First-principles data

amorphous In-Zn oxide (In:Zn = 5:1), In atom (bonded to 6 O; 2.76 Å from the defect) at an O vacancy holding two H (charge +2; as one H on metal and a hydroxyl; the missing O was bonded to 2 In and 1 Zn; nearest metals Zn at 1.8 Å, In at 2.2 Å, In at 2.5 Å, In at 3.4 Å and In at 3.4 Å) by HSE06 on r2SCAN geometries (remark: such values missed their lab check, which had only other elements; a learned potential made the glass) → C_Q (e²qQ/h) of ¹¹⁵In -126 MHz
amorphous In-Ga-Zn oxide (In:Ga:Zn = 10:1:1), In atom (bonded to 5 O at 2.06 to 2.29 Å), defect-free, quenched sample 5 by r2SCAN (remark: such values missed their lab check, which had only other elements; a learned potential made the glass) → C_Q (e²qQ/h) of ¹¹⁵In 241 MHz, EFG asymmetry parameter η 0.87
non-crystalline In-Ga oxide of metal composition In:Ga = 3:1, In atom (bonded to 6 O; 2.81 Å from the defect) at interstitial H (charge -1; as a hydroxyl; nearest metals In at 2.4 Å, Ga at 2.6 Å, In at 2.6 Å, In at 2.7 Å and In at 2.8 Å) by HSE06 on r2SCAN geometries (remark: such values missed their lab check, which had only other elements; a learned potential made the glass; it may ionize in a larger cell; metals trap two of the electrons, and in HSE06 such forms are almost never as stable as charge +1) → C_Q (e²qQ/h) of ¹¹⁵In 105 MHz
non-crystalline In-Ga oxide of metal composition In:Ga = 1:1, In atom (bonded to 6 O; 3.70 Å from the defect) at an O vacancy with one H 2.6 Å away (charge -1; as H on metal; the missing O was bonded to 2 In and 1 Ga; the metals nearest to the vacant site are Ga at 1.6 Å, In at 1.9 Å, In at 2.0 Å, Ga at 3.6 Å and In at 3.7 Å) by r2SCAN (remark: such values missed their lab check, which had only other elements; a learned potential made the glass; metals trap two of the electrons, and in HSE06 such forms are almost never as stable as charge +1; the sign means little, as η is near 1) → C_Q (e²qQ/h) of ¹¹⁵In -156 MHz, EFG asymmetry parameter η 0.96
amorphous In2O3, In atom (bonded to 6 O; 3.66 Å from the defect) at an O vacancy (charge +2; the missing O was bonded to 4 In; nearest metals In at 2.3 Å, In at 2.5 Å, In at 2.5 Å, In at 2.7 Å and In at 3.7 Å) by LAK on r2SCAN geometries (remark: such values missed their lab check, which had only other elements; a learned potential made the glass) → C_Q (e²qQ/h) of ¹¹⁵In 159 MHz
non-crystalline In-Zn oxide of metal composition In:Zn = 2:1, In atom (bonded to 6 O; to 5 O without the defect; 3.70 Å from the defect) at an O vacancy (charge +2; the missing O was bonded to 4 In and 1 Zn; nearest metals Zn at 2.3 Å, In at 2.4 Å, In at 2.4 Å, In at 2.5 Å and In at 2.8 Å) by r2SCAN (remark: such values missed their lab check, which had only other elements; a learned potential made the glass; includes a lasting rearrangement of the glass) → C_Q (e²qQ/h) of ¹¹⁵In 165 MHz, EFG asymmetry parameter η 0.32
amorphous InGaZnO_x (In/Ga/Zn molar ratio 3/2/1), In atom (bonded to 6 O; 3.33 Å from the defect) at an O vacancy holding one H (charge -1; as H on metal; the missing O was bonded to 2 In and 2 Ga; nearest metals Ga at 1.6 Å, Ga at 1.7 Å, In at 2.5 Å, In at 2.9 Å and In at 3.5 Å) by r2SCAN (remark: such values missed their lab check, which had only other elements; a learned potential made the glass; metals trap two of the electrons, and in HSE06 such forms are almost never as stable as charge +1; includes a lasting rearrangement of the glass) → C_Q (e²qQ/h) of ¹¹⁵In 167 MHz, EFG asymmetry parameter η 0.60
amorphous In-Zn oxide (In:Zn = 1:1), In atom (neighbours O at 2.08, 2.08, 2.09 and 2.15 Å; nearest metal Zn at 3.27 Å; 1.75 Å from the defect) at an O vacancy (charge +2; the missing O was bonded to 4 In; nearest metals In at 1.7 Å, In at 2.5 Å, In at 2.7 Å, In at 2.7 Å and Zn at 3.5 Å) by LAK on r2SCAN geometries (remark: such values missed their lab check, which had only other elements; a learned potential made the glass; the structure isn't a minimum in HSE06) → C_Q (e²qQ/h) of ¹¹⁵In 201 MHz, EFG asymmetry parameter η 0.57